Calculated properties

compound, case, theory, remark, energy relative to the bulk rutile (P42/mnm) phase and free HCl at 0 K [meV per cation], energy of the crystal that it was cut from relative to the bulk rutile (P42/mnm) phase [meV per cation]
"substrate-free brookite-type TiO2 film ((001) orientation, 6 cation layers)", "indexed in a 9.2 × 5.4 × 5.1 Å basis, double-sided HCl adsorption, 2 per side per 50 Å² cell", r²SCAN+rVV10, not checked against measurements; these methods wrongly put other TiO2 phases below rutile, 105.2, -15.8